Calculated properties

InGaZnO4 in a low-density amorphous state at 5.24 g/cm³, In atom (neighbours O at 2.04, 2.17, 2.20 and 2.42 Å; H at 1.79 Å; nearest metal Zn at 3.03 Å; 1.79 Å from the defect) at interstitial H (charge -1; as H on metal; nearest metals In at 1.8 Å, In at 2.8 Å, Ga at 3.0 Å, Zn at 3.2 Å and In at 3.3 Å) by LAK ΔSCF on r²SCAN geometries (remark: not checked against measurements; a learned potential made the glass; usually not the lowest form at this charge; includes a lasting rearrangement of the glass; without the cell's charged background, about 0.2 eV higher per unit of positive charge) -> In 3d core-level binding energy shift relative to the In average in the defect-free film -0.33 eV